Computed values

Task: estimate the an independent-particle absorption spectrum (r2SCAN+rVV10, shifted to G0W0's gap) result for Sr2AuSb (Fm-3m).
Answer: independent-particle birefringence Δn in the long-wavelength limit 0.000, spread in the absorption edge across light polarizations 0.00 eV, zero-frequency IPA refractive index n(0) 4.26, independent-particle electronic dielectric constant 18.17 and theoretical blueshift of the optical absorption onset from the electronic band gap 0.13 eV

Task: estimate the r2SCAN+U result for MnPt3O6 (Cmmm).
Answer: bulk modulus 217 GPa

Task: estimate the r2SCAN meta-GGA result for Mg8V5O16 (P1).
Answer: magnetization M 0.0 Bohr magnetons per atom

Task: estimate the strained cells' levels (r2SCAN, without spin-orbit coupling) result for MgHg2Se3 (Imm2).
Answer: conduction-band deformation potential 3.7 eV

Q: What does r2SCAN+rVV10 give for CsSm2CuSe4 (Cmcm)?
A: The density ρ is 6.06 g/cm3 and the energy above the lowest-energy combination of other phases is -16 meV per atom.

Task: estimate the r2SCAN+rVV10 result for CsHg3Bi (I4mm).
Answer: magnetization M 0.0 Bohr magnetons per atom

Task: estimate the r2SCAN meta-GGA result for KAlF4 (P21/m).
Answer: G 26 GPa and Young's modulus 65 GPa

Q: What does Boltzmann equation in the hybrid HSE06, with Ge's mass set to 28.1 give for GeSi7 (P-43m) (temperature: 300, mass of: Ge, mass: 28.1)?
A: The ⟨κl⟩ (300 K, BTE, HSE06, one element assigned a different mass) is 146.98 W/m-K, the largest eigenvalue of the κl tensor at 300 K (Peierls–Boltzmann equation, HSE06, mass of one species rescaled) is 146.98 W/m-K, the lowest directional κL at 300 K from the HSE06 phonon Boltzmann transport equation with one element's mass modified is 146.98 W/m-K, the lattice thermal conductivity anisotropy ratio κ_max/κ_min at 300 K (BTE, HSE06, one element's mass changed) is 1.00, the average κL without isotope scattering at 300 K (HSE06 BTE, one element's mass modified) is 156.90 W/m-K and the HSE06-BTE average phonon linewidth normalized by frequency at 300 K with mass substitution on one element is 0.30 %.